Q: What does r2SCAN+rVV10 give for Pb2NpCl8 (C2/m)?
A: The me* (DOS) is 8.5 mₑ, the conduction band effective density of states Nc at 300 K is 6.2e+20 cm^-3, the spacing of the two lowest conduction bands in the spin channel of the CBM is 0.00 eV, the E_CBM(opposite spin) − E_CBM is 0.59 eV, the effective mass of holes is 9.2 mₑ and the mdh* is 6.0 mₑ.

Q: What does r2SCAN+rVV10 give for Cs5NaCl6 (C2/m)?
A: The me* (DOS) is 0.44 mₑ, the conduction band effective density of states Nc at 300 K is 7.4e+18 cm^-3, the ΔE to next CB is 1.03 eV, the effective mass of holes is 6.1 mₑ, the mdh* is 17 mₑ and the hole effective density of states (Nv) at 300 K is 1.7e+21 cm^-3.

Task: estimate the r2SCAN+U+rVV10 result for RbKNiBr4 (P21/m).
Answer: me* (DOS) 16 mₑ, conduction band effective density of states Nc at 300 K 1.5e+21 cm^-3, spacing of the two lowest conduction bands in the spin channel of the CBM 0.00 eV, effective mass of holes 5.4 mₑ, mdh* 4.9 mₑ and hole effective density of states (Nv) at 300 K 2.8e+20 cm^-3

Task: estimate the r2SCAN+rVV10 result for Rb2MgCl4 (I4/mmm).
Answer: me* (DOS) 0.41 mₑ, conduction band effective density of states Nc at 300 K 6.6e+18 cm^-3, ΔE to next CB 0.94 eV, effective mass of holes 4.5 mₑ, mdh* 6.8 mₑ and hole effective density of states (Nv) at 300 K 4.4e+20 cm^-3

Task: estimate the r2SCAN+rVV10 result for Cs2CoVS4 (Fddd).
Answer: me* (DOS) 13 mₑ, conduction band effective density of states Nc at 300 K 1.2e+21 cm^-3, spacing of the two lowest conduction bands in the spin channel of the CBM 0.00 eV, effective mass of holes 2.7 mₑ, mdh* 3.7 mₑ and hole effective density of states (Nv) at 300 K 1.8e+20 cm^-3

Q: What does r2SCAN+U give for BaFe(SO4)2 (P-1)?
A: The me* (DOS) is 16 mₑ, the conduction band effective density of states Nc at 300 K is 1.6e+21 cm^-3, the spacing of the two lowest conduction bands in the spin channel of the CBM is 0.05 eV, the mdh* is 32 mₑ, the hole effective density of states (Nv) at 300 K is 4.6e+21 cm^-3 and the energy separation to the next valence band of the same spin is 1.47 eV.

Task: estimate the r²SCAN result for CuZnO(AsO4) (Pnnm).
Answer: me* (DOS) 10 mₑ, conduction band effective density of states Nc at 300 K 8.1e+20 cm^-3, ΔE to next CB 0.00 eV, effective mass of holes 1.8 mₑ, mdh* 2.6 mₑ and hole effective density of states (Nv) at 300 K 1.1e+20 cm^-3

Q: What does r²SCAN give for LiEu2(CN2)I3 (Fd-3m)?
A: The me* (DOS) is 0.63 mₑ, the conduction band effective density of states Nc at 300 K is 1.3e+19 cm^-3, the spacing of the two lowest conduction bands in the spin channel of the CBM is 0.00 eV, the E_CBM(opposite spin) − E_CBM is 0.54 eV, the mdh* is 39 mₑ and the hole effective density of states (Nv) at 300 K is 6.1e+21 cm^-3.